- LaInSe₂ in P2₁: DFT-r2SCAN average of the 7 shortest interatomic distances from the In site 3.095 angstrom